## H interstitial in amorphous Ga-Zn-O (Ga:Zn = 1:5), in charge state -1, bonded as H–O(Zn)3 with O–Zn distances 1.97, 2.06, 2.36 Å, next O 1.88 Å from H
r2SCAN results
remark: a learned potential made the glass; this method's wavenumbers just missed their lab check
harmonic vibrational frequency of the O-H stretch: 3344 cm⁻¹
O-H bond length: 0.984 Å
H Bader charge: 0.61 e

## H interstitial in amorphous In-Ga-O (In:Ga = 2:1), charge state q = -1, hydroxyl with r(O–In) = 2.19, 2.23 Å, r(O–Ga) = 2.24 Å and r(H···O) = 1.99 Å to the next O
r2SCAN results
remark: a learned potential made the glass; this method's wavenumbers just missed their lab check
harmonic vibrational frequency of the O-H stretch: 3445 cm⁻¹
O-H bond length: 0.981 Å
H Bader charge: 0.60 e

## H interstitial in amorphous In-Ga-O (In:Ga = 1:1), charge -1, hydroxyl O bonded to Ga at 1.94 Å and In at 2.32 and 2.59 Å, next O at 2.24 Å from H
r2SCAN results
remark: a learned potential made the glass; this method's wavenumbers just missed their lab check
harmonic vibrational frequency of the O-H stretch: 3682 cm⁻¹
O-H bond length: 0.970 Å
H Bader charge: 0.57 e

## interstitial H in amorphous In-Ga-Zn oxide (In:Ga:Zn = 3:1:2), charge +1, as a hydroxyl whose O is bonded to In at 2.32 Å, In at 2.34 Å, In at 2.36 Å, with the next O 2.37 Å from H
r2SCAN results
remark: a learned potential made the glass; this method's wavenumbers just missed their lab check
harmonic vibrational frequency of the O-H stretch: 3671 cm⁻¹
O-H bond length: 0.972 Å
H Bader charge: 0.57 e

## H interstitial in amorphous In-Ga-O (In:Ga = 3:1), in charge state -1, bonded as H–O(In)3 with O–In distances 2.25, 2.28, 2.36 Å, next O 1.56 Å from H
r2SCAN results
remark: a learned potential made the glass; this method's wavenumbers just missed their lab check
harmonic vibrational frequency of the O-H stretch: 2762 cm⁻¹
O-H bond length: 1.013 Å
H Bader charge: 0.61 e

## H interstitial in amorphous In-Ga-O (In:Ga = 1:5), charge +1, hydroxyl O bonded to Ga at 2.00 Å and In at 2.22 and 2.32 Å, next O at 1.78 Å from H
r2SCAN results
remark: a learned potential made the glass; this method's wavenumbers just missed their lab check
harmonic vibrational frequency of the O-H stretch: 3214 cm⁻¹
O-H bond length: 0.991 Å
H Bader charge: 0.62 e

## H interstitial in amorphous In-Zn-O (In:Zn = 5:1), charge -1, as a hydroxyl whose O is bonded to In at 2.14 Å, Zn at 2.46 Å, In at 2.48 Å, In at 2.52 Å, with the next O 1.64 Å from H
r2SCAN results
remark: a learned potential made the glass; this method's wavenumbers just missed their lab check
harmonic vibrational frequency of the O-H stretch: 2788 cm⁻¹
O-H bond length: 1.012 Å
H Bader charge: 0.62 e

## a-InGaZnO<sub>4</sub>:H_i, +1 charge state, Ga–OH–Zn hydroxyl, d(Ga–O) = 1.92 Å, d(Zn–O) = 2.16 Å, d(H···O) = 1.92 Å to the next O
r2SCAN results
remark: a learned potential made the glass; this method's wavenumbers just missed their lab check
harmonic vibrational frequency of the O-H stretch: 3556 cm⁻¹
O-H bond length: 0.975 Å
H Bader charge: 0.58 e

## interstitial H in amorphous In-Ga-Zn oxide (In:Ga:Zn = 4:1:1), charge -1, as a hydroxyl whose O is bonded to Zn at 2.07 Å, In at 2.25 Å, In at 2.31 Å, with the next O 2.51 Å from H
r2SCAN results
remark: a learned potential made the glass; this method's wavenumbers just missed their lab check
harmonic vibrational frequency of the O-H stretch: 3586 cm⁻¹
O-H bond length: 0.969 Å
H Bader charge: 0.54 e

## H interstitial in amorphous In-Zn-O (In:Zn = 1:3), +1 charge state, Zn–OH–In hydroxyl, d(Zn–O) = 1.98 Å, d(In–O) = 2.28 Å, d(H···O) = 1.82 Å to the next O
r2SCAN results
remark: a learned potential made the glass; this method's wavenumbers just missed their lab check
harmonic vibrational frequency of the O-H stretch: 3315 cm⁻¹
O-H bond length: 0.987 Å
H Bader charge: 0.60 e

## interstitial H in amorphous In-Zn oxide (In:Zn = 1:1), charge +1, as a hydroxyl whose O is bonded to Zn at 2.07 Å, Zn at 2.07 Å, Zn at 2.07 Å, with the next O 1.9 Å from H
r2SCAN results
remark: a learned potential made the glass; this method's wavenumbers just missed their lab check
harmonic vibrational frequency of the O-H stretch: 3315 cm⁻¹
O-H bond length: 0.987 Å
H Bader charge: 0.60 e

## H interstitial in amorphous Ga-Zn-O (Ga:Zn = 2:1), +1 charge state, Zn–OH–Ga hydroxyl, d(Zn–O) = 1.98 Å, d(Ga–O) = 2.03 Å, d(H···O) = 2.18 Å to the next O
r2SCAN results
remark: a learned potential made the glass; this method's wavenumbers just missed their lab check
harmonic vibrational frequency of the O-H stretch: 3710 cm⁻¹
O-H bond length: 0.968 Å
H Bader charge: 0.58 e

## H interstitial in amorphous In-Ga-Zn-O (In:Ga:Zn = 2:1:2), charge state q = -1, hydroxyl with r(O–In) = 2.12, 2.20 Å, r(O–Zn) = 2.27 Å and r(H···O) = 1.73 Å to the next O
r2SCAN results
remark: a learned potential made the glass; this method's wavenumbers just missed their lab check
harmonic vibrational frequency of the O-H stretch: 3254 cm⁻¹
O-H bond length: 0.987 Å
H Bader charge: 0.62 e

## H interstitial in amorphous In-Ga-Zn-O (In:Ga:Zn = 2:2:1), total charge +1, hydroxyl with metal–O distances 1.93 Å (Ga), 2.05 Å (Zn), 2.24 Å (In), H lying 2.03 Å from the nearest other O
r2SCAN results
remark: a learned potential made the glass; this method's wavenumbers just missed their lab check
harmonic vibrational frequency of the O-H stretch: 3488 cm⁻¹
O-H bond length: 0.980 Å
H Bader charge: 0.62 e

## H interstitial in amorphous In-Ga-Zn-O (In:Ga:Zn = 1:1:2), charge -1, hydroxyl O bonded to Ga at 2.04 Å and Zn at 2.12 and 2.16 Å, next O at 2.32 Å from H
r2SCAN results
remark: a learned potential made the glass; this method's wavenumbers just missed their lab check
harmonic vibrational frequency of the O-H stretch: 3684 cm⁻¹
O-H bond length: 0.969 Å
H Bader charge: 0.54 e

## H interstitial in amorphous In-Ga-Zn-O (In:Ga:Zn = 1:3:6), charge +1, hydroxyl O bonded to Zn at 1.87 and 1.94 Å, next O at 1.59 Å from H
r2SCAN results
remark: a learned potential made the glass; this method's wavenumbers just missed their lab check
harmonic vibrational frequency of the O-H stretch: 3076 cm⁻¹
O-H bond length: 0.994 Å
H Bader charge: 0.62 e

## interstitial H in amorphous In-Zn oxide (In:Zn = 1:5), charge +1, as a hydroxyl whose O is bonded to Zn at 1.94 Å, Zn at 2.06 Å, with the next O 1.72 Å from H
r2SCAN results
remark: a learned potential made the glass; this method's wavenumbers just missed their lab check
harmonic vibrational frequency of the O-H stretch: 3293 cm⁻¹
O-H bond length: 0.984 Å
H Bader charge: 0.58 e

## H interstitial in amorphous In-Ga-Zn-O (In:Ga:Zn = 1:2:1), in charge state +1, bonded as H–O(In)3 with O–In distances 2.16, 2.27, 2.57 Å, next O 2.43 Å from H
r2SCAN results
remark: a learned potential made the glass; this method's wavenumbers just missed their lab check
harmonic vibrational frequency of the O-H stretch: 3644 cm⁻¹
O-H bond length: 0.972 Å
H Bader charge: 0.60 e

## H interstitial in amorphous In-Ga-Zn-O (In:Ga:Zn = 3:1:1), in charge state +1, bonded as H–O(In)3 with O–In distances 2.20, 2.22, 2.40 Å, next O 1.63 Å from H
r2SCAN results
remark: a learned potential made the glass; this method's wavenumbers just missed their lab check
harmonic vibrational frequency of the O-H stretch: 2961 cm⁻¹
O-H bond length: 1.003 Å
H Bader charge: 0.63 e

## H interstitial in amorphous In-Ga-Zn-O (In:Ga:Zn = 5:1:3), charge +1, hydroxyl O bonded to Zn at 2.25 Å and In at 2.33 and 2.48 Å, next O at 2.45 Å from H
r2SCAN results
remark: a learned potential made the glass; this method's wavenumbers just missed their lab check
harmonic vibrational frequency of the O-H stretch: 3701 cm⁻¹
O-H bond length: 0.969 Å
H Bader charge: 0.56 e

## interstitial H in amorphous In-Ga-Sn-Zn oxide (In:Ga:Sn:Zn = 2:1:1:2), charge -1, as a hydroxyl whose O is bonded to Zn at 1.99 Å, In at 2.09 Å, with the next O 1.68 Å from H
r2SCAN results
remark: a learned potential made the glass; this method's wavenumbers just missed their lab check
harmonic vibrational frequency of the O-H stretch: 3112 cm⁻¹
O-H bond length: 0.993 Å
H Bader charge: 0.61 e

## H interstitial in amorphous In-Ga-Zn-O (In:Ga:Zn = 2:1:3), +1 charge state, Ga–OH–Zn hydroxyl, d(Ga–O) = 2.02 Å, d(Zn–O) = 2.08 Å, d(H···O) = 1.84 Å to the next O
r2SCAN results
remark: a learned potential made the glass; this method's wavenumbers just missed their lab check
harmonic vibrational frequency of the O-H stretch: 3288 cm⁻¹
O-H bond length: 0.987 Å
H Bader charge: 0.59 e

## H interstitial in amorphous In-Ga-Zn-O (In:Ga:Zn = 2:3:1), -1 charge state, Ga–OH–In hydroxyl, d(Ga–O) = 1.84 Å, d(In–O) = 2.13 Å, d(H···O) = 1.49 Å to the next O
r2SCAN results
remark: a learned potential made the glass; this method's wavenumbers just missed their lab check
harmonic vibrational frequency of the O-H stretch: 2515 cm⁻¹
O-H bond length: 1.029 Å
H Bader charge: 0.62 e

## H interstitial in amorphous In-Ga-Zn-O (In:Ga:Zn = 2:1:1), charge state q = -1, hydroxyl with r(O–Zn) = 2.07, 2.07 Å, r(O–In) = 2.45 Å and r(H···O) = 2.05 Å to the next O
r2SCAN results
remark: a learned potential made the glass; this method's wavenumbers just missed their lab check
harmonic vibrational frequency of the O-H stretch: 3626 cm⁻¹
O-H bond length: 0.971 Å
H Bader charge: 0.58 e